Calculated properties

cobalt zirconium silicide (Co2ZrSi2) (space group I4/mmm, no. 139), Hf_Zr, substitution level 1/5
functional: GGA-PBEsol
density of states within about 0.4 eV of the Fermi level: 0.564 states/eV per atom

zirconium nitride bromide (ZrNBr) (space group Pmmn, no. 59), two-dimensional crystal, 1 monolayer
functional: PBE+D3(BJ)
ionization potential: 6.41 eV

monoclinic CoGe (space group C2/m), (100) surface, 16.9 Å film
functional: MACE-MPA-0 (machine-learned potential)
surface energy: 1.71 J/m²

tungsten rhenium oxide (WReO6) (space group P4/mmm, no. 123), substitutional vanadium impurity at the Re site, substitution level 1/4
functional: GGA-PBE
density of states within about 0.4 eV of the Fermi level: 0.127 states/eV per atom

(100) Zn5S2Se2Te surface (space group Imm2, no. 44), 4.0 Å slab
functional: GGA-PBEsol
surface energy: 0.34 J/m²

anatase-type SnO2 (space group I41/amd)
functional: r²SCAN
bulk modulus: 166 GPa
experimental value: SnO2 (P42/mnm): bulk modulus 205 GPa

Li2H2SO5 (space group P21, no. 4)
functional: PBE+D3(BJ)
energy of formation: -1.73 eV per atom
experimental value: formation enthalpy -411.57 kcal/mol (298 K)

titanium(II) selenide (TiSe) (space group P63/mmc, no. 194), (10-10) surface, 11.6 Å slab
functional: rev-vdW-DF2
density of states within about 0.2 eV of the Fermi level: 0.942 states/eV per atom

(100) t-hafnium(IV) oxide surface, 8.9 Å slab
functional: GGA-PBEsol
electron affinity: 1.84 eV
experimental value: HfO2 (phase not stated): electron affinity 2.7 eV

MgSiO3 (space group R3c), (11-20) surface, 7.3 Å film
functional: PBEsol+D3(BJ)
electron affinity: 3.03 eV

ZnSiN2 (space group R3m)
functional: GGA-PBE
volume: 10.8 Å³ per atom

AlInGa2N2As2 (space group Pmm2)
functional: GGA-PBEsol
density of states within about 0.4 eV of the Fermi level: 0.150 states/eV per atom

magnesium zinc oxide (Mg2ZnO3), thin (10-10)-oriented layer, slab thickness ca. 10 Å, Miller indices {211} in the underlying cubic lattice, Cd substitution at the outermost Mg positions
functional: GGA-PBEsol
work function: 5.23 eV

cesium gold selenide (CsAuSe) (space group Cmcm, no. 63)
functional: HSE06@PBE
computed widest gap near the Fermi level: 2.594 eV
computed gap between filled and empty levels: 2.594 eV

hafnium titanium chromium nitride (HfTi5Cr2N8) (space group I4/mmm, no. 139)
functional: GGA-PBEsol
remark: not the ground state
net moment: 0.27 μB per atom

scandium indium nitride (ScInN2) (space group Pmmn, no. 59), (010) surface, 9.0 Å slab
functional: LDA
electron affinity: 2.90 eV

In6P3As2Sb (space group P-4m2, no. 115), V_In^{0} (site 2 of 3), cell size N_atoms = 24
functional: GGA-PBEsol
mean outward shift of the defect site's first shell of neighbours: -0.504 Å
largest shift of a host atom: 1.154 Å

Hg3SeTe2 (space group P3m1, no. 156), Bi_Se, substitution level 1/4
functional: PET-OMat-S (machine-learned potential)
substitution energy: 0.98 eV

(010) intermetallic AgCuAl2 surface (space group Cm, no. 8), 4.4 Å slab
functional: PET-OMAD-S (machine-learned potential)
surface energy: 1.26 J/m²

intermetallic NiAgCu2 (space group I-4m2, no. 119)
functional: EAM (force field)
shear modulus (Hill average): 20.10 GPa
Young's modulus (Hill average): 56.89 GPa
elastic constant C11: 119.8 GPa
elastic constant C12: 110.1 GPa
elastic constant C13: 105.7 GPa
elastic constant C33: 123.2 GPa

magnesium zirconium oxide (Mg2ZrO4) (space group I-42d, no. 122)
functional: GGA-PBEsol
elastic constant C33: 97.36 GPa
elastic constant C44: 44.86 GPa
highest zone-centre vibration of the computed cell: 738.4 cm⁻¹
transverse speed of sound in a polycrystal: 2.763 km/s
elastic Debye temperature: 387.2 K

gold monoselenide (AuSe) (space group C2/m, no. 12), (010) surface, 7.5 Å slab
functional: LDA
density of states within about 0.2 eV of the Fermi level: 0.313 states/eV per atom

ZnTiO2Cl2, S_Cl (next to 2 Ti) in a sheet, substitution level 1/8
functional: HSE03
remark: doubtful
ionization potential: 8.25 eV

NaBiTeSe (space group P3m1, no. 156), Pb_Na (5-fold site), substitution level 1/8
functional: GGA-PBEsol
remark: doubtful
net spin moment of the cell: 0.001 μB
largest spin moment on one atom: 0.000 μB